Calculated properties

Crystal & Symmetry & Case & Theory & Result \\
\hline
GeAs2Se4 & R-3m & Ga on As's site & the study of a defect (r2SCAN+rVV10, against HSE06's band edges) & defect's formation energy in mid-gap, under the growth that favours it 0.19 eV; defect's formation energy in mid-gap on its cheapest site, under the growth that favours it 0.19 eV \\
ordered Ga0.5Al0.5As0.5P0.5 & R3m & Ag replacing Al & the study of a defect (r2SCAN, against HSE06's band edges, with one trapped carrier's self-interaction removed) & defect's formation energy in mid-gap, under the growth that favours it 1.56 eV \\
ZnGaPS & R3m & Ag replacing Zn & the study of a defect (r2SCAN, against HSE06's band edges, with one trapped carrier's self-interaction removed) & defect's formation energy in mid-gap, under the growth that favours it 0.08 eV \\
bixbyite In2O3 & Ia-3 & interstitial F & the study of a defect (r2SCAN, against HSE06's band edges, with one trapped carrier's self-interaction removed) & defect's formation energy in mid-gap, under the growth that favours it 2.16 eV; interstitial's formation energy in mid-gap, from its element -0.67 eV \\
AcH2I & P-3m1 & Sr replacing Ac & the study of a defect (r2SCAN+rVV10, against HSE06's band edges) & defect's formation energy in mid-gap, under the growth that favours it 1.76 eV \\
Cd2GeSiP4 & I-4 & interstitial S & the study of a defect (r2SCAN, against HSE06's band edges) & defect's formation energy in mid-gap, under the growth that favours it 2.46 eV; interstitial's formation energy in mid-gap, from its element 1.45 eV \\
ordered CdSn0.5Si0.5As2 & I-4 & Na replacing Cd & the study of a defect (r2SCAN+rVV10, against HSE06's band edges) & defect's formation energy in mid-gap, under the growth that favours it 0.84 eV \\
Cu2InAlTe4 & I-4 & Tl on Al's site & the study of a defect (r2SCAN+rVV10, against HSE06's band edges) & defect's formation energy in mid-gap, under the growth that favours it 0.41 eV \\